Calculated properties

Crystal & Case & Method & Remark & Result \\
\hline
amorphous indium gallium zinc oxide with an atomic ratio of In:Ga:Zn = 4:1:1 & In atom (bonded to 6 O; to 5 O without the defect; 2.97 Å from the defect) at interstitial H (charge +1; as a hydroxyl; nearest metals Ga at 2.7 Å, Ga at 2.7 Å, In at 2.8 Å, In at 2.8 Å and In at 3.0 Å) & LAK on r²SCAN geometries & such values missed their lab check, which had only other elements; a learned potential made the glass & ¹¹⁵In nuclear quadrupole coupling constant (C_Q) -208 MHz \\
amorphous In$_2$O$_3$ & In atom (neighbours O at 2.07, 2.18, 2.18, 2.29 and 2.31 Å; H at 1.91 Å; nearest metal In at 3.16 Å; 1.91 Å from the defect) at an O vacancy holding two H (charge 0; as two H on metals; the missing O was bonded to 4 In; nearest metals In at 2.1 Å, In at 2.2 Å, In at 2.4 Å, In at 2.9 Å and In at 3.9 Å) & DFT (r2SCAN) & such values missed their lab check, which had only other elements; a learned potential made the glass & ¹¹⁵In nuclear quadrupole coupling constant (C_Q) -225 MHz; EFG asymmetry parameter η 0.88 \\
a-InZnO (In:Zn = 5:1) & In atom (bonded to 5 O; 3.96 Å from the defect) at an O vacancy holding two H (charge 0; as two H on metals; the missing O was bonded to 3 In; nearest metals In at 1.8 Å, In at 2.2 Å, In at 2.3 Å, In at 3.1 Å and In at 3.3 Å) & HSE06 on r²SCAN geometries & such values missed their lab check, which had only other elements; a learned potential made the glass; includes a lasting rearrangement of the glass & ¹¹⁵In nuclear quadrupole coupling constant (C_Q) -164 MHz \\
amorphous InGaZnO$_4$ with a low mass density of 5.53 g cm⁻³ & In atom (bonded to 5 O; 2.97 Å from the defect) at an O vacancy with one H 2.5 Å away (charge -1; as H on metal; the missing O was bonded to 4 In; the metals nearest to the vacant site are In at 1.9 Å, In at 2.0 Å, In at 2.5 Å, In at 2.7 Å and Ga at 3.6 Å) & DFT (r2SCAN) & such values missed their lab check, which had only other elements; a learned potential made the glass; metals trap two of the electrons, and in HSE06 such forms are almost never as stable as charge +1; includes a lasting rearrangement of the glass; the sign means little, as η is near 1 & ¹¹⁵In nuclear quadrupole coupling constant (C_Q) -290 MHz; EFG asymmetry parameter η 0.99 \\
a-InZnO (In:Zn = 2:1) & In atom (bonded to 6 O at 2.15 to 2.25 Å), pristine structure from quench run 7 & r²SCAN with semicore states & such values missed their lab check, which had only other elements; a learned potential made the glass & ¹¹⁵In nuclear quadrupole coupling constant (C_Q) -111 MHz \\
amorphous In-Ga oxide (In:Ga = 1:1) & In atom (with a share of the trapped electrons; neighbours O at 2.08, 2.10, 2.15 and 2.20 Å; nearest metal In at 2.77 Å; 2.77 Å from the defect) at interstitial H (charge -1; as a hydroxyl; nearest metals Ga at 2.5 Å, In at 2.5 Å, In at 2.7 Å, In at 2.7 Å and In at 2.8 Å) & DFT (r2SCAN) & such values missed their lab check, which had only other elements; a learned potential made the glass; it may ionize in a larger cell; metals trap two of the electrons, and in HSE06 such forms are almost never as stable as charge +1; includes a lasting rearrangement of the glass & ¹¹⁵In nuclear quadrupole coupling constant (C_Q) -259 MHz; EFG asymmetry parameter η 0.83 \\
amorphous In-Ga oxide (In:Ga = 3:1) & In atom (neighbours O at 2.05, 2.15, 2.21, 2.25 and 2.32 Å; H at 1.94 Å; nearest metal In at 3.01 Å; 1.94 Å from the defect) at an O vacancy holding one H (charge +1; as H on metal; the missing O was bonded to 4 In; nearest metals In at 2.2 Å, In at 2.4 Å, In at 2.6 Å, In at 2.7 Å and Ga at 2.9 Å) & LAK on r²SCAN geometries & such values missed their lab check, which had only other elements; a learned potential made the glass & ¹¹⁵In nuclear quadrupole coupling constant (C_Q) -223 MHz; EFG asymmetry parameter η 0.49 \\
amorphous indium gallium zinc oxide with an atomic ratio of In:Ga:Zn = 3:2:1 & In atom (with a share of the trapped electrons; neighbours O at 2.08, 2.13 and 2.18 Å; nearest metal In at 2.95 Å; 4.0 Å from the defect) at an O vacancy holding one H (charge -1; as H on metal; the missing O was bonded to 2 In, 1 Ga and 1 Zn; nearest metals Ga at 1.9 Å, Zn at 2.1 Å, In at 2.2 Å, In at 2.4 Å and In at 3.6 Å) & DFT (r2SCAN) & such values missed their lab check, which had only other elements; a learned potential made the glass; it may ionize in a larger cell; metals trap two of the electrons, and in HSE06 such forms are almost never as stable as charge +1 & ¹¹⁵In nuclear quadrupole coupling constant (C_Q) -204 MHz; EFG asymmetry parameter η 0.63 \\
a-InZnO (In:Zn = 1:2) & In atom (bonded to 5 O; 3.90 Å from the defect) at an O vacancy holding two H (charge +2; as one H on metal and a hydroxyl; the missing O was bonded to 2 In and 1 Zn; nearest metals Zn at 1.9 Å, In at 2.0 Å, In at 2.0 Å, In at 3.2 Å and Zn at 3.9 Å) & LAK on r²SCAN geometries & such values missed their lab check, which had only other elements; a learned potential made the glass & ¹¹⁵In nuclear quadrupole coupling constant (C_Q) 142 MHz \\
amorphous In-Ga-Zn oxide (In:Ga:Zn = 2:3:1) & In atom (bonded to 5 O; 3.14 Å from the defect) at an O vacancy (charge +2; the missing O was bonded to 1 In and 2 Ga; nearest metals Ga at 2.2 Å, In at 2.2 Å, Ga at 2.8 Å, Zn at 3.0 Å and In at 3.1 Å) & LAK on r²SCAN geometries & such values missed their lab check, which had only other elements; a learned potential made the glass; the sign means little, as η is near 1 & ¹¹⁵In nuclear quadrupole coupling constant (C_Q) -154 MHz \\
a-InGaO (In:Ga = 2:1) & In atom (bonded to 5 O at 2.08 to 2.46 Å), pristine structure from quench run 4 & r²SCAN with semicore states & such values missed their lab check, which had only other elements; a learned potential made the glass & ¹¹⁵In nuclear quadrupole coupling constant (C_Q) -209 MHz \\
amorphous In-Ga-Zn oxide (In:Ga:Zn = 10:1:1) & In atom (bonded to 5 O at 2.02 to 2.32 Å), defect-free, quenched sample 7 & LAK on r²SCAN geometries & such values missed their lab check, which had only other elements; a learned potential made the glass & ¹¹⁵In nuclear quadrupole coupling constant (C_Q) 237 MHz \\
amorphous In-Ga-Zn oxide (In:Ga:Zn = 3:1:1) & In atom (bonded to 5 O; 3.67 Å from the defect) at an O vacancy holding one H (charge +1; as H on metal; the missing O was bonded to 1 In and 2 Ga; nearest metals Ga at 1.9 Å, Ga at 2.2 Å, In at 2.8 Å, In at 3.4 Å and In at 3.5 Å) & DFT (r2SCAN) & such values missed their lab check, which had only other elements; a learned potential made the glass & ¹¹⁵In nuclear quadrupole coupling constant (C_Q) 67 MHz; EFG asymmetry parameter η 0.62 \\
amorphous In-Ga-Zn oxide (In:Ga:Zn = 5:1:6) & In atom (bonded to 5 O; 3.99 Å from the defect) at an O vacancy (charge 0; the missing O was bonded to 2 In and 2 Zn; nearest metals In at 1.7 Å, Zn at 1.7 Å, In at 2.4 Å, Zn at 2.7 Å and Zn at 3.1 Å) & HSE06 on r²SCAN geometries & such values missed their lab check, which had only other elements; a learned potential made the glass & ¹¹⁵In nuclear quadrupole coupling constant (C_Q) 123 MHz \\
amorphous In-Ga-Zn oxide (In:Ga:Zn = 2:1:3) & In atom (bonded to 5 O; 3.34 Å from the defect) at interstitial H (charge +1; as a hydroxyl; nearest metals Zn at 2.4 Å, In at 2.5 Å, Zn at 2.7 Å, In at 2.7 Å and Ga at 3.0 Å) & LAK on r²SCAN geometries & such values missed their lab check, which had only other elements; a learned potential made the glass; includes a lasting rearrangement of the glass & ¹¹⁵In nuclear quadrupole coupling constant (C_Q) -159 MHz \\
amorphous indium gallium zinc oxide with an atomic ratio of In:Ga:Zn = 1:1:4 & In atom (bonded to 5 O; 3.97 Å from the defect) at an O vacancy holding one H (charge -1; as H on metal; the missing O was bonded to 1 Ga and 2 Zn; nearest metals Ga at 1.6 Å, Zn at 1.7 Å, Zn at 2.3 Å, Zn at 3.1 Å and Zn at 3.2 Å) & HSE06 on r²SCAN geometries & such values missed their lab check, which had only other elements; a learned potential made the glass; metals trap two of the electrons, and in HSE06 such forms are almost never as stable as charge +1; the sign means little, as η is near 1 & ¹¹⁵In nuclear quadrupole coupling constant (C_Q) -192 MHz \\
a-InZnO (In:Zn = 1:3) & In atom (bonded to 5 O; to 6 O without the defect; 3.78 Å from the defect) at interstitial H (charge +1; as a hydroxyl; nearest metals Zn at 2.4 Å, Zn at 2.5 Å, In at 2.6 Å, In at 2.9 Å and Zn at 2.9 Å) & DFT (r2SCAN) & such values missed their lab check, which had only other elements; a learned potential made the glass; includes a lasting rearrangement of the glass & ¹¹⁵In nuclear quadrupole coupling constant (C_Q) 273 MHz; EFG asymmetry parameter η 0.69 \\
amorphous In-Ga-Zn oxide (In:Ga:Zn = 1:3:2) & In atom (bonded to 6 O; 3.63 Å from the defect) at an O vacancy holding one H (charge +1; as H on metal; the missing O was bonded to 3 Ga; nearest metals Ga at 1.8 Å, Ga at 1.8 Å, Ga at 3.3 Å, Ga at 3.4 Å and Ga at 3.4 Å) & HSE06 on r²SCAN geometries & such values missed their lab check, which had only other elements; a learned potential made the glass & ¹¹⁵In nuclear quadrupole coupling constant (C_Q) -274 MHz \\
amorphous indium gallium zinc oxide with an atomic ratio of In:Ga:Zn = 1:2:1 & In atom (bonded to 6 O; 2.63 Å from the defect) at an O vacancy with one H 3.5 Å away (charge -1; as H on metal; the missing O was bonded to 1 In and 2 Ga; the metals nearest to the vacant site are In at 1.5 Å, Ga at 1.7 Å, In at 2.6 Å, Ga at 2.9 Å and Ga at 3.2 Å) & DFT (r2SCAN) & such values missed their lab check, which had only other elements; a learned potential made the glass; metals trap two of the electrons, and in HSE06 such forms are almost never as stable as charge +1; the sign means little, as η is near 1 & ¹¹⁵In nuclear quadrupole coupling constant (C_Q) 243 MHz; EFG asymmetry parameter η 0.91 \\